With mBEEF, we obtain for a film with its surfaces parallel to the (110) planes of La<sub>2</sub>AuCu (around 8 Å in thickness, indices relative to the ordered structure's axes, outermost Au exchanged for Hg) a workfunction of 3.07 eV.
With DFT (r2SCAN), we obtain for the Mo<sub>W</sub> defect in ε-W<sub>2</sub>C (on 1 of 18 sublattice sites) a near-Fermi-level density of states (DOS, window half-width ≈ 0.4 eV) of 0.532 states/eV per atom.